TiHfB4 (Immm, orthorhombic) by GGA-PBEsol => lowest optical phonon at the zone centre (negative if imaginary) 252.5 cm⁻¹, electron-phonon coupling constant λ 0.111, electrons' mean free path at 300 K 41.49 nm
HgMg5O6 (P-6m2, hexagonal) by GGA-PBEsol => lowest optical phonon at the zone centre (negative if imaginary) -171.6 cm⁻¹, onset of strong absorption (10 per μm) 4.024 eV, reflectance at 589 nm 11.69 %, refractive index at 589 nm 2.002, extinction coefficient at 589 nm 0.238, refractive index at 193 nm 1.900
HgMg4O5 (I4/m, tetragonal) by GGA-PBEsol => calculated smallest direct gap 2.068 eV
ZnRb4Sb2 (R-3m, rhombohedral) by r²SCAN => volume 47.7 Å³/atom
Al3Ni2V (P4/mmm, tetragonal) by SG4 => density of states within about 0.4 eV of the Fermi level 0.518 states/eV per atom
RhAgCaH6 (F-43m, cubic), -1.5% uniaxial strain along [001] by PET-OMat-S (machine-learned potential) => volume 9.6 Å³/atom
Mo6IrAl (P4/mmm) by GGA-PBEsol => volume 15.0 Å³/atom
WScN3 (Pm, monoclinic) by RPA@r²SCAN (remark: doubtful: it includes the strain energy of another functional's geometry) => formation energy -0.92 eV/atom